Simulation summary

formula, system, method, remark, result
amorphous InGaZnO4 (cooled at 3 K/ps), "Ga atom (bonded to 4 O; 2.40 Å from the defect) at interstitial H (charge -1; as a hydroxyl; nearest metals Ga at 2.4 Å, In at 2.4 Å, Zn at 2.4 Å, In at 2.7 Å and Ga at 3.4 Å)", HSE06 on r²SCAN geometries, "such values missed their lab check; a learned potential made the glass; metals trap two of the electrons, and in HSE06 such forms are almost never as stable as charge +1; includes a lasting rearrangement of the glass", ⁷¹Ga quadrupolar coupling constant C_Q -25.0 MHz
amorphous In-Ga oxide (In:Ga = 1:5), "Ga atom (bonded to 5 O; 3.52 Å from the defect) at interstitial H (charge +1; as a hydroxyl; nearest metals In at 2.4 Å, Ga at 2.5 Å, In at 2.6 Å, Ga at 3.0 Å and Ga at 3.4 Å)", DFT-r2SCAN, such values missed their lab check; a learned potential made the glass, ⁷¹Ga quadrupolar coupling constant C_Q -12.3 MHz; quadrupolar asymmetry 0.81
"indium gallium oxide (amorphous, 1 In per 1 Ga)", "Ga atom (bonded to 4 O; 2.54 Å from the defect) at an O vacancy (charge +2; the missing O was bonded to 2 In and 1 Ga; nearest metals In at 2.1 Å, Ga at 2.5 Å, In at 2.6 Å, In at 3.2 Å and In at 3.3 Å)", DFT-r2SCAN, such values missed their lab check; a learned potential made the glass; includes a lasting rearrangement of the glass, ⁷¹Ga quadrupolar coupling constant C_Q -12.8 MHz; quadrupolar asymmetry 0.63
"amorphous mixed oxide of indium, gallium and zinc in the atomic proportions 4:2:3", "Ga atom (bonded to 5 O at 1.83 to 2.08 Å), defect-free quenched configuration #6", DFT-r2SCAN, such values missed their lab check; a learned potential made the glass, ⁷¹Ga quadrupolar coupling constant C_Q -13.4 MHz; quadrupolar asymmetry 0.53
a-Ga2O3, "Ga atom (bonded to 4 O at 1.83 to 1.89 Å) (the lower in coupling of 2 such), defect-free quenched configuration #2", r²SCAN with semicore states, such values missed their lab check; a learned potential made the glass, ⁷¹Ga quadrupolar coupling constant C_Q 12.7 MHz
"gallium zinc oxide (amorphous, 2 Ga per 1 Zn)", "Ga atom (bonded to 4 O; 3.06 Å from the defect) (the lower in coupling of 2 such) at interstitial H (charge +1; as a hydroxyl; nearest metals Zn at 2.3 Å, Ga at 2.4 Å, Zn at 2.6 Å, Zn at 2.8 Å and Ga at 3.1 Å)", HSE06 on r²SCAN geometries, such values missed their lab check; a learned potential made the glass, ⁷¹Ga quadrupolar coupling constant C_Q 8.4 MHz
"amorphous mixed oxide of indium, gallium and zinc in the atomic proportions 1:1:2", "Ga atom (bonded to 4 O; 3.44 Å from the defect) at an O vacancy holding one H (charge +1; as H on metal; the missing O was bonded to 2 In and 2 Zn; nearest metals Zn at 1.9 Å, In at 2.1 Å, In at 2.5 Å, Zn at 3.0 Å and Ga at 3.4 Å)", HSE06 on r²SCAN geometries, such values missed their lab check; a learned potential made the glass, ⁷¹Ga quadrupolar coupling constant C_Q 16.8 MHz
"gallium zinc oxide (amorphous, 1 Ga per 1 Zn)", "Ga atom (bonded to 4 O at 1.84 to 1.89 Å) (the higher in coupling of 2 such), defect-free quenched configuration #2", r²SCAN with semicore states, such values missed their lab check; a learned potential made the glass, ⁷¹Ga quadrupolar coupling constant C_Q 13.9 MHz
amorphous In-Ga oxide (In:Ga = 1:2), "Ga atom (with a share of the trapped electrons; neighbours O at 1.89, 1.92 and 1.94 Å; nearest metal Ga at 2.72 Å; 1.59 Å from the defect) at an O vacancy (charge 0; the missing O was bonded to 1 In and 2 Ga; nearest metals Ga at 1.6 Å, Ga at 1.7 Å, In at 2.2 Å, In at 3.3 Å and Ga at 3.5 Å)", DFT-r2SCAN, such values missed their lab check; a learned potential made the glass, ⁷¹Ga quadrupolar coupling constant C_Q -18.4 MHz; quadrupolar asymmetry 0.84
"amorphous mixed oxide of indium, gallium and zinc in the atomic proportions 1:3:2", "Ga atom (bonded to 4 O; 3.00 Å from the defect) at interstitial H (charge +1; as a hydroxyl; nearest metals Zn at 2.4 Å, In at 2.4 Å, Zn at 2.5 Å, Zn at 2.7 Å and Zn at 2.7 Å)", LAK on r²SCAN geometries, "such values missed their lab check; a learned potential made the glass; the sign means little, as η is near 1", ⁷¹Ga quadrupolar coupling constant C_Q 12.0 MHz
amorphous In-Ga-Zn oxide (In:Ga:Zn = 2:1:1), "Ga atom (bonded to 5 O at 1.85 to 1.99 Å), defect-free, quenched sample 6", LAK on r²SCAN geometries, such values missed their lab check; a learned potential made the glass, ⁷¹Ga quadrupolar coupling constant C_Q 8.0 MHz
"amorphous mixed oxide of indium, gallium and zinc in the atomic proportions 3:1:2", "Ga atom (bonded to 4 O; 3.25 Å from the defect) (the lower in coupling of 2 such) at interstitial H (charge -1; as a hydroxyl; nearest metals Zn at 2.2 Å, In at 2.5 Å, In at 2.7 Å, Ga at 3.3 Å and Ga at 3.3 Å)", LAK on r²SCAN geometries, "such values missed their lab check; a learned potential made the glass; the structure isn't a minimum in HSE06; it may ionize in a larger cell; metals trap two of the electrons, and in HSE06 such forms are almost never as stable as charge +1; includes a lasting rearrangement of the glass", ⁷¹Ga quadrupolar coupling constant C_Q -16.0 MHz